Calculated properties

Calculations on gaseous SiF2ClBr (name: bromochlorodifluorosilane) with CCSD(T)//ωB97X-D3(BJ) (remark: not checked against measurements) yield an adiabatic electron affinity (EA_a) of 0.61 eV and a vertical detachment energy of the anion of 2.76 eV. Calculations on gaseous SeMe(iPr) (name: isopropyl(methyl)selenium) with B2GP-PLYP-D3(BJ)//ωB97X-D3(BJ) (remark: not checked against measurements; the ion is at best metastable) yield an EA (adiabatic, anion made up of loosely associated fragments) of -0.60 eV and a VDE (anion optimizes to a loose complex of fragments) of 1.87 eV. With ωB97M-V//ωB97X-D3(BJ), we obtain for gaseous BH(NH2) (name: amidohydridoboron) (remark: not checked against measurements; more diffuse functions might bind the anion more; the ion is at best metastable) an adiabatic electron affinity (EA_a) of -0.11 eV and a vertical detachment energy of the anion of 0.12 eV.